Task: estimate the DFT-r2SCAN result for Sm2PtO4 (space group Cmce, No. 64).
Answer: crystal density 9.43 g cm⁻³ and energy above the convex hull of competing phases 21 meV/atom

Q: What does r2SCAN+rVV10 give for Cu2CdSnTe2S2 (space group Fmm2, No. 42)?
A: The average volume per atom is 25 Å³ per atom.

Q: What does a search for surface states (r2SCAN) give for Ag3PS4 (space group Pmn21, No. 31) (remark: may differ on a face or cut of like energy)?
A: The calculated intrusion of empty surface bands into the bulk gap is 0.00 eV, the calculated energy by which filled surface states extend into the bandgap is 0.00 eV and the calculated combined extension of occupied and unoccupied surface states into the gap is 0.00 eV.

Q: What does r2SCAN+rVV10 give for MgAs2O6 (space group P-31m, No. 162)?
A: The particle elongation (Gibbs–Wulff construction) is 1, the flatness of the equilibrium crystal habit is 1.48, the Wulff area fraction of the main facet family is 51 %, the area-weighted mean surface energy from the Wulff construction is 1.26 J m⁻², the ΔEf (5 nm particle) is -1.741 eV per atom and the Wadell sphericity of the Wulff polyhedron is 0.93.